formula & system & method & remark & result \\
\hline
the reaction H2* → 2 H* on Ru(0001) precovered with 7.9 H per nm² & 1.02 nm² cell & RPBE//rev-vdW-DF2 & - & activation barrier from the adsorbed reactant 0.15 eV; reverse activation barrier from the separately adsorbed products 0.77 eV; energy of the transition state relative to the gas-phase reactant -0.13 eV; energy of the transition state less that on the clean surface, both relative to the gas 0.12 eV \\
reaction Ni(dmap)2* → Ni(dmap)* + dmap* on Ni/Si-terminated NiSi(111) & dmap: 1-dimethylamino-2-propoxide & rev-vdW-DF2 & this method missed its lab check; the surface itself rearranges; DFT didn't follow the whole path & activation barrier from the adsorbed reactant 0.22 eV; energy of the transition state relative to the gas-phase reactant -2.34 eV \\
bond scission in CH$_{3}$N* yielding CH$_{2}$N* + H* on Si-terminated HfSi(210) (axes chosen so that b < c < a) & - & rev-vdW-DF2 & this method missed its lab check & activation barrier from the adsorbed reactant 0.92 eV \\
CH$_{2}$C(C)CH$_{2}$* → CH$_{2}$C(C)CH* + H* on Mo(111) & - & RPBE//rev-vdW-DF2 & - & activation barrier from the adsorbed reactant 0.53 eV \\
the reaction CH3NCCH2* → CH2CNCH2* + H* on Si-terminated IrSi(011) (axes b < a < c) & - & rev-vdW-DF2 & this method missed its lab check & activation barrier from the adsorbed reactant 1.40 eV; energy of the transition state relative to the gas-phase reactant -1.25 eV \\
the reaction CHCHCHCCH* → CHCHCHC* + CH* on Si-terminated CoSi2(111) & - & RPBE//rev-vdW-DF2 & the surface itself rearranges & activation barrier from the adsorbed reactant 2.15 eV \\
CH$_{3}$CH$_{2}$CH$_{2}$CH$_{2}$* ⟶ CH$_{3}$CH$_{2}$CH$_{2}$CH* + H* at the Al-terminated (110) facet of γ-phase TiAl & - & RPBE//rev-vdW-DF2 & - & activation barrier from the adsorbed reactant 1.24 eV \\
MoOCl$_{4}$* → MoCl$_{4}$* + O* on Mo-precovered, Si-terminated tetragonal MoSi$_{2}$(112) (19.4 Mo/nm²) & 1.24 nm² cell & r2SCAN+rVV10//rev-vdW-DF2 & the same calculation in rev-vdW-DF2 missed its lab check on clean surfaces' barriers; the surface itself rearranges; the layer rearranges into a lower form than its reference; an adsorbed state may be short-lived; it may split as it lands; the barrier may be far too high, as the path may not begin at the reactant's lowest pose; only an estimate, as no saddle converged & activation barrier from the adsorbed reactant 0.40 eV \\
the reaction CCN* → C2* + N* on Ir(111) & - & rev-vdW-DF2 & this method missed its lab check & activation barrier from the adsorbed reactant 2.42 eV \\
reaction AlH(Cp)* → Al(Cp)* + H* on Al-terminated RuAl(100) & - & RPBE//rev-vdW-DF2 & - & activation barrier from the adsorbed reactant 0.27 eV \\
reaction CO* → C* + O* on Si-terminated C54-TiSi2(111) precovered with 13.2 Si per nm² & 1.36 nm² cell & RPBE//rev-vdW-DF2 & the surface itself rearranges; the search may have missed a lower arrangement of the layer & activation barrier from the adsorbed reactant 0.36 eV; reverse activation barrier from the separately adsorbed products 1.65 eV; energy of the transition state relative to the gas-phase reactant 0.32 eV \\
the reaction C2* → 2 C* on Ni-terminated δ-Ni2Si(100) (axes b < a < c) & - & RPBE//rev-vdW-DF2 & the surface itself rearranges & activation barrier from the adsorbed reactant 2.25 eV \\